At the HSE06 hybrid DFT level, a single H trapped at an O vacancy in amorphous In–Nb–O with an In:Nb cation ratio of 5:1 (6 sampled electron trap sites, EF at the CBM) (remark: a learned potential made the glass; not checked against measurements; single trapped electrons weren't searched, and may be lower in hybrids) shows a fraction of sites with stable charge state +1 of 100 %.

According to HISS, one H atom captured in an O vacancy in a-InGaSnO_x (In:Ga:Sn = 4:1:1) (11 sampled electron trap sites, EF at the CBM) (remark: a learned potential made the glass; not checked against measurements) has a fraction of sites with stable charge state +1 of 100 %.

At the r2SCAN meta-GGA level, the V_O+H defect, one H occupying the O vacancy, in amorphous In2O3 (cells of 150 atoms) (7 sampled electron trap sites, EF at the CBM) (remark: a learned potential made the glass; not checked against measurements) shows a fraction of sites with stable charge state +1 of 100 %.